formula	method	remark	result
CdTe with 20% CdSe, doped with 10^17.3 cm⁻³ P, grown at 600 °C with anion share 0.1	VASP (PBEsol with hybrid band edges)	-	log10 of the holes per cm³ 16.09; acceptor level 0.0981 eV; log10 of the compensating charge per cm³ 17.24; supersaturation -0.116 eV
4H-SiC, doped with 10^19.55 cm⁻³ Al, grown at 1950 °C with anion share 1 and 10^−1 bar of hydrogen	VASP (PBEsol with hybrid band edges)	hydrogen from H2 or its compound with the anion, whichever gives it the lower chemical potential	log10 of the holes per cm³ 17.14; acceptor level 0.354 eV; log10 of the compensating charge per cm³ 16.51; supersaturation -0.360 eV
GaSb, doped with 10^20.62 cm⁻³ Zn, grown at 700 °C with anion share 0.9	VASP (PBEsol)	-	log10 of the holes per cm³ 20.62; acceptor level 0.0105 eV
CuGaO2:Mg (N_Mg = 10^19.6 cm⁻³, T_growth = 350 °C, anion share = 1, Cu share = 1)	our DFT code (r2SCAN)	-	log10 of the holes per cm³ 18.13; acceptor level 0.452 eV; supersaturation -0.393 eV
GaAs, doped with 10^19.3 cm⁻³ Zn, grown at 950 °C with anion share 0.45 and 10^−1 bar of hydrogen, annealed at 550 °C	our DFT code (r2SCAN)	-	log10 of the holes per cm³ 19.30; acceptor level 0.0222 eV; log10 of the compensating charge per cm³ 13.31; supersaturation -0.783 eV
InP, doped with 10^18.35 cm⁻³ Be, grown at 1000 °C with anion share 0.7	our DFT code (r2SCAN)	-	log10 of the holes per cm³ 18.26; acceptor level 0.0331 eV; log10 of the compensating charge per cm³ 13.88; supersaturation -0.0927 eV
SnSe, doped with 10^19.95 cm⁻³ Na, grown at 300 °C with anion share 0.98	VASP (PBEsol with hybrid band edges)	-	log10 of the holes per cm³ 19.95; acceptor level 0.00163 eV; log10 of the compensating charge per cm³ 15.88; supersaturation 0.151 eV
GaSb with Be impurities at 10^20.3 cm⁻³, grown at 700 °C under conditions corresponding to 1 on a scale from anion-poor (0) to anion-rich (1)	VASP (PBEsol)	-	log10 of the holes per cm³ 20.30; supersaturation -0.184 eV
BAs doped to 10^19.6 cm⁻³ with beryllium and grown at 900 °C in 10^0 bar of hydrogen with the anion chemical potential a fraction 0.35 of the way from the anion-poor to the anion-rich limit	VASP (PBEsol with hybrid band edges)	-	log10 of the holes per cm³ 19.60; log10 of the solubility per cm³ 19.22; supersaturation 0.182 eV
GaAs–GaP alloy (5% GaP) doped with Zn to 10^16 cm⁻³, grown at 700 °C, anion share 0.2 and a hydrogen partial pressure of 10^−2 bar, with a post-growth anneal at 500 °C	our DFT code (r2SCAN)	-	log10 of the holes per cm³ 16.02; supersaturation -1.21 eV
GaAs with Zn impurities at 10^19.15 cm⁻³, grown at 850 °C under conditions corresponding to 0.55 on a scale from anion-poor (0) to anion-rich (1)	HSE (33% exact exchange) defect energies in mass action	-	log10 of the holes per cm³ 19.15; supersaturation -0.421 eV
MoS2 doped to 10^15.3 cm⁻³ with niobium, grown at 675 °C in 10^−0.5 bar of hydrogen with the anion chemical potential a fraction 0.6 of the way from the anion-poor to the anion-rich limit, and subsequently annealed at 650 °C	VASP (PBEsol with hybrid band edges)	hydrogen from H2 or its compound with the anion, whichever gives it the lower chemical potential	log10 of the holes per cm³ 15.20; acceptor level 0.177 eV; log10 of the solubility per cm³ 20.21; supersaturation -1.43 eV
AlSb–GaSb alloy (30% GaSb) doped with Zn to 10^20.35 cm⁻³, grown at 575 °C, anion share 1 and a hydrogen partial pressure of 10^−3 bar, with a post-growth anneal at 350 °C	VASP (PBEsol with hybrid band edges)	-	log10 of the holes per cm³ 20.12; acceptor level 0.0267 eV; log10 of the compensating charge per cm³ 19.53; supersaturation 0.125 eV
CuI with Se impurities at 10^15 cm⁻³, grown at 250 °C under conditions corresponding to 1 on a scale from anion-poor (0) to anion-rich (1)	VASP (PBEsol with hybrid band edges)	-	log10 of the holes per cm³ 19.19; log10 of the compensating charge per cm³ 16.81; supersaturation -0.0522 eV
Si, doped with 10^19 cm⁻³ Ga, grown at 1000 °C	VASP (PBEsol)	-	log10 of the holes per cm³ 19.00; log10 of the compensating charge per cm³ 12.83; supersaturation -0.311 eV
MoSe2, doped with 10^19.4 cm⁻³ Nb, grown at 1100 °C with anion share 0.7	VASP (PBEsol)	-	log10 of the holes per cm³ 18.96; acceptor level 0.0840 eV; log10 of the solubility per cm³ 21.17; supersaturation -1.00 eV
4H-SiC, doped with 10^18.3 cm⁻³ Al, grown at 1800 °C with anion share 1	HSE06 defect energies in mass action	-	log10 of the holes per cm³ 17.26; log10 of the compensating charge per cm³ 12.8; supersaturation -1.15 eV
ZnTe with As impurities at 10^17 cm⁻³, grown at 1000 °C under conditions corresponding to 0.95 on a scale from anion-poor (0) to anion-rich (1)	our DFT code (r2SCAN)	-	log10 of the holes per cm³ 19.38; acceptor level 0.0447 eV; log10 of the solubility per cm³ 19.20; supersaturation -0.575 eV
diamond (C) containing 10^17.65 B atoms/cm³, synthesized in 10^−3 bar of hydrogen at 900 °C and subsequently heat-treated at 575 °C	VASP (PBEsol with hybrid band edges)	hydrogen from H2 or its compound with the anion, whichever gives it the lower chemical potential	log10 of the holes per cm³ 15.39; log10 of the solubility per cm³ 17.41; supersaturation 0.101 eV
GaSb with Mg impurities at 10^18.5 cm⁻³, grown at 700 °C under conditions corresponding to 1 on a scale from anion-poor (0) to anion-rich (1)	VASP (PBEsol)	-	log10 of the holes per cm³ 19.21; acceptor level 0.0102 eV; supersaturation -0.494 eV
GaP–GaAs alloy (20% GaAs) doped with Zn to 10^19.2 cm⁻³, grown at 725 °C, anion share 0 and a hydrogen partial pressure of 10^−1.5 bar, with a post-growth anneal at 375 °C	VASP (PBEsol with hybrid band edges)	-	log10 of the holes per cm³ 18.62; log10 of the compensating charge per cm³ 18.65; log10 of the solubility per cm³ 18.26; supersaturation 0.216 eV
50% CuInSe2-alloyed CuGaSe2:Li (N_Li = 10^15 cm⁻³, T_growth = 350 °C, anion share = 1, Cu share = 1)	VASP (PBEsol with hybrid band edges)	-	log10 of the holes per cm³ 16.38; log10 of the compensating charge per cm³ 19.08; supersaturation -0.825 eV
GaAs with Be impurities at 10^18.45 cm⁻³, grown at 830 °C under conditions corresponding to 0.33 on a scale from anion-poor (0) to anion-rich (1)	our DFT code (r2SCAN)	-	log10 of the holes per cm³ 18.45; supersaturation -0.883 eV
Ge:Ga (N_Ga = 10^20.02 cm⁻³, T_growth = 850 °C)	VASP (PBEsol with hybrid band edges)	-	log10 of the holes per cm³ 20.02; log10 of the compensating charge per cm³ 13.11; log10 of the solubility per cm³ 20.63; supersaturation -0.411 eV
SnS with Na impurities at 10^20 cm⁻³, grown at 700 °C under conditions corresponding to 1 on a scale from anion-poor (0) to anion-rich (1)	our DFT code (r2SCAN)	-	log10 of the holes per cm³ 20.45; log10 of the compensating charge per cm³ 15.64; supersaturation -0.263 eV
ZnSe doped to 10^20.7 cm⁻³ with nitrogen, grown at 600 °C in 10^0 bar of hydrogen with the anion chemical potential a fraction 0 of the way from the anion-poor to the anion-rich limit, and subsequently annealed at 600 °C	our DFT code (r2SCAN)	-	log10 of the holes per cm³ 20.58; log10 of the solubility per cm³ 19.48; supersaturation 0.213 eV
WSe2, doped with 10^19.7 cm⁻³ Ta, grown at 600 °C with anion share 0.3	VASP (PBEsol with hybrid band edges)	-	log10 of the holes per cm³ 18.72; acceptor level 0.158 eV; log10 of the solubility per cm³ 20.40; supersaturation -0.324 eV
MoTe2 with Sb impurities at 10^18.5 cm⁻³, grown at 650 °C under conditions corresponding to 0 on a scale from anion-poor (0) to anion-rich (1)	VASP (PBEsol)	-	log10 of the holes per cm³ 17.86; supersaturation -0.193 eV
ZnTe with Cu impurities at 10^16.7 cm⁻³, grown at 420 °C under conditions corresponding to 0.9 on a scale from anion-poor (0) to anion-rich (1)	our DFT code (r2SCAN)	-	log10 of the holes per cm³ 17.32; acceptor level 0.0873 eV; log10 of the solubility per cm³ 19.98; supersaturation -0.828 eV
ZnTe–MgTe alloy (5% MgTe) doped with P to 10^18 cm⁻³, grown at 500 °C, anion share 0.25 and a hydrogen partial pressure of 10^−1 bar, with a post-growth anneal at 450 °C	VASP (PBEsol)	-	log10 of the holes per cm³ 17.84; supersaturation -0.420 eV
AlSb with Be impurities at 10^20.5 cm⁻³, grown at 900 °C under conditions corresponding to 0.7 on a scale from anion-poor (0) to anion-rich (1)	our DFT code (r2SCAN)	-	log10 of the holes per cm³ 20.50; acceptor level 0.0293 eV; supersaturation 0.213 eV
WS2, doped with 10^20.7 cm⁻³ Nb, grown at 1100 °C with anion share 0.7	VASP (PBEsol)	-	log10 of the holes per cm³ 20.70; supersaturation -0.139 eV